Computed values

Task: estimate the PET-OMat-S (machine-learned potential) result for Mg2STe (P3m1) (-3% uniaxial strain along [0001]).
Answer: volume 28 Å³ per atom

Task: estimate the DFT-PBEsol result for Ca2TeO (P4/mmm).
Answer: volume 24 Å³ per atom